| Crystal | Symmetry | System | Functional | Result |
|---|---|---|---|---|
| trigonal BiIr2O6 | P-31m | - | DFT (r2SCAN) | highest magnetic moment on any atom 0.55 μ_B; magnetic polarization J 0.00 T; energy by which FM order is favored over the best competing order -24 meV per magnetic atom |
| monoclinic Bi2NiHfO6 | P2_1/c | - | r²SCAN+U+rVV10 | mass per unit volume 9.81 g/cm^3; formation energy with respect to competing phases 22 meV/atom |
| orthorhombic Ca3LaNi2Co2N4 | Cmm2 | - | DFT-PBEsol | volume 14.7 Å³ per atom |
| BaPdSc2O6 | P21/c | - | DFT (r2SCAN) | mass per unit volume 5.41 g/cm^3; formation energy with respect to competing phases 113 meV/atom; atomisation energy per atom 5.77 eV/atom |
| orthorhombic Nb3MnC | Cmcm | - | DFT (r2SCAN) | volume 14.7 Å³ per atom |
| rhombohedral Ag4PaSb3O12 | R3m | - | DFT (r2SCAN) | mass per unit volume 6.95 g/cm^3; atomisation energy per atom 4.47 eV/atom |
| Sr2In3N2 | Cmcm | - | DFT (r2SCAN) | mass per unit volume 6.18 g/cm^3; formation energy with respect to competing phases 39 meV/atom; atomisation energy per atom 3.44 eV/atom; total DOS at the Fermi energy 0.09 per eV per atom |
| monoclinic Y2Zn2Se5 | Cm | - | r²SCAN+rVV10 | mass per unit volume 5.04 g/cm^3; formation energy with respect to competing phases 17 meV/atom; atomisation energy per atom 4.41 eV/atom |
| tetragonal MnZnAl2 | I4/mmm | - | DFT (r2SCAN) | E_f -0.21 eV/atom |
| ScPS4 | Cmc21 | - | DFT (r2SCAN) | magnetic moment per atom 0.00 Bohr magnetons per atom |
| Mg4HgO5 | R-3m | - | DFT (r2SCAN) | magnetic moment per atom 0.00 Bohr magnetons per atom |
| CaHfGe2 | Pnma | - | DFT (r2SCAN) | mass per unit volume 6.45 g/cm^3; formation energy with respect to competing phases 133 meV/atom; atomisation energy per atom 4.65 eV/atom; total DOS at the Fermi energy 0.06 per eV per atom |
| trigonal YNb3Fe8 | P3m1 | - | DFT (r2SCAN) | E_f 0.02 eV/atom |
| tetragonal SrBeI4 | I4_1/a | (101) surface | DFT (r2SCAN) | specific surface energy 0.12 J m⁻² |
| orthorhombic MoC | Amm2 | - | DFT (r2SCAN) | bulk modulus B 366 GPa |
| monoclinic CrRuO4 | P2/c | - | r²SCAN+U | bulk modulus B 221 GPa |
| orthorhombic Be7BP3 | P222_1 | - | DFT (r2SCAN) | mass per unit volume 2.25 g/cm^3; atomisation energy per atom 4.12 eV/atom; total DOS at the Fermi energy 0.01 per eV per atom |
| BiAl3O6 | P-3 | - | r²SCAN+rVV10 | E_f -2.80 eV/atom |
| rhombohedral VSe | R-3m | - | r²SCAN+rVV10 | E_f -0.95 eV/atom |
| orthorhombic Fe4Ni2Pt | Cmmm | - | DFT (r2SCAN) | mass per unit volume 10.47 g/cm^3; formation energy with respect to competing phases 21 meV/atom; atomisation energy per atom 4.96 eV/atom; total DOS at the Fermi energy 0.65 per eV per atom |
| cubic Sc2Fe3Co | P4_332 | - | DFT (r2SCAN) | shear modulus μ 73 GPa; elastic modulus 183 GPa |
| orthorhombic NbIn5Al | Pmm2 | - | DFT (r2SCAN) | theoretical band gap 0.00 eV |
| Na2Cd2OTe2 | P-1 | no spin | DFT (r2SCAN) | mass per unit volume 4.92 g/cm^3; atomisation energy per atom 2.59 eV/atom |
| InRhTiO5 | P-1 | - | DFT (r2SCAN) | volume 11.5 Å³ per atom |